Simulation summary

formula; symmetry; case; method; remark; result
Sn2SiGeO8; P1, triclinic; -; DFT-LDA; -; direction-averaged hole mass m_h (harmonic mean) 3.997 m₀
ordered PbS0.8Te0.2; R-3m, rhombohedral; -; GGA-PBE; doubtful; direction-averaged hole mass m_h (harmonic mean) 0.149 m₀
ordered InTe0.5Se0.5; Pmn21, orthorhombic; -; GGA-PBE; -; "direction-averaged hole mass m_h (harmonic mean) 0.552 m₀; alloy formation enthalpy from the Pnnm parent compounds InSe and InTe 10.57 meV per atom"
GaIn2Al2As5; Pm, monoclinic; -; GGA-PBEsol; -; "direction-averaged hole mass m_h (harmonic mean) 0.089 m₀; alloy formation enthalpy from the R3m parent compounds In4GaAs5 and Al4GaAs5 5.851 meV per atom"
BiSbSeTe2; C2/m, monoclinic; two-dimensional crystal, 1 ML; PBE+D3(BJ); doubtful; direction-averaged hole mass m_h (harmonic mean) 0.783 m₀
Cu3NbSe2S2; Cmm2; -; GGA-PBEsol; -; "direction-averaged hole mass m_h (harmonic mean) 0.610 m₀; alloy formation enthalpy from the P-43m parent compounds Cu3NbS4 and Cu3NbSe4 -3.586 meV per atom"
SnPbZr6O8F12; F-43m; -; GGA-PBE; -; direction-averaged hole mass m_h (harmonic mean) 0.857 m₀
CdZnMg2Cl8; P-1, triclinic; -; PBE+D3(BJ); doubtful; direction-averaged hole mass m_h (harmonic mean) 1.388 m₀
GaInSSe; Cm, monoclinic; -; rev-vdW-DF2; -; direction-averaged hole mass m_h (harmonic mean) 0.221 m₀
NaLaHfSnO6; I-4; -; r²SCAN; doubtful; direction-averaged hole mass m_h (harmonic mean) 1.758 m₀
Li4TaNb3O12; R3; -; GGA-PBEsol; -; "direction-averaged hole mass m_h (harmonic mean) 2.182 m₀; alloy formation enthalpy from the R3c parent compounds LiTaO3 and LiNbO3 1.390 meV per atom"
InNaTe2; I4/mcm, tetragonal; -; PBEsol+D3(BJ); -; direction-averaged hole mass m_h (harmonic mean) 0.485 m₀
AlBiScLaO6; R3, rhombohedral; -; AM05; doubtful; direction-averaged hole mass m_h (harmonic mean) 2.622 m₀
alpha-MoTe2; -; two-dimensional crystal, N = 3 layers; GGA-PBEsol; doubtful; direction-averaged hole mass m_h (harmonic mean) 1.891 m₀
Cs2TeBr5Cl; I4mm, tetragonal; -; GGA-PBEsol; doubtful; direction-averaged hole mass m_h (harmonic mean) 1.395 m₀
rhombohedral WS2; -; two-dimensional crystal, 1 ML; PBEsol+D3(BJ)-ATM+SOC; -; direction-averaged hole mass m_h (harmonic mean) 0.355 m₀
PtSnS2Se2; Pm, monoclinic; two-dimensional crystal, N = 3 layers; PBE+D3(BJ); -; direction-averaged hole mass m_h (harmonic mean) 0.545 m₀
Bi3Sb3Se5S4; -; two-dimensional crystal; PBE+D3(BJ); -; direction-averaged hole mass m_h (harmonic mean) 1.250 m₀
Tl2ClBr; R-3m; -; r²SCAN; doubtful; direction-averaged hole mass m_h (harmonic mean) 0.392 m₀
SnHf2S3Se3; Cm, monoclinic; two-dimensional crystal, N = 2 layers; LAK; -; direction-averaged hole mass m_h (harmonic mean) 0.273 m₀
ZnCaRbCsBr6; F-43m, cubic; -; GGA-PBE; doubtful; direction-averaged hole mass m_h (harmonic mean) 1.260 m₀
ZrBr4; P2/c, monoclinic; -; TPSS; doubtful; direction-averaged hole mass m_h (harmonic mean) 1.182 m₀
SnSi3GeC5; C2221; -; GFN1-xTB (tight binding); doubtful; direction-averaged hole mass m_h (harmonic mean) 0.764 m₀
ScInN2; Pmmn; -; GGA-PBEsol; -; "direction-averaged hole mass m_h (harmonic mean) 0.567 m₀; polycrystalline shear modulus in the Voigt-Reuss-Hill approximation 114.1 GPa; Hill Young's modulus E_H 286.3 GPa; ν_H 0.254; aggregate compressional wave velocity V_P 7.267 km/s; v_t (polycrystal) 4.172 km/s"
SnPbSTe; R3m, rhombohedral; -; GGA-PBE; doubtful: the gap is so narrow that the bands may be inverted; direction-averaged hole mass m_h (harmonic mean) 0.174 m₀
Cu2WS2Se2; Fmm2; sheet, 1 layer; PBE+D3(BJ); -; direction-averaged hole mass m_h (harmonic mean) 0.506 m₀
Ta2YLaO8; C2, monoclinic; -; DFT-LDA; -; direction-averaged hole mass m_h (harmonic mean) 1.984 m₀
SnCsI2Cl; P4/mmm, tetragonal; -; revTPSS; -; direction-averaged hole mass m_h (harmonic mean) 0.054 m₀
GaNaF4; Cmcm, orthorhombic; -; GGA-PBEsol; doubtful; direction-averaged hole mass m_h (harmonic mean) 3.037 m₀
AlGa5Sb6; C222, orthorhombic; -; r²SCAN; -; direction-averaged hole mass m_h (harmonic mean) 0.083 m₀
YSc2InN4; I4/mmm; -; GGA-PBEsol; doubtful: two programs disagree under PBEsol; direction-averaged hole mass m_h (harmonic mean) 0.430 m₀
ZnCd3Te2Se2; Amm2, orthorhombic; -; r²SCAN; -; "direction-averaged hole mass m_h (harmonic mean) 0.216 m₀; alloy formation enthalpy from the Amm2 parent compounds Cd3ZnTe4 and Cd3ZnSe4 17.82 meV per atom"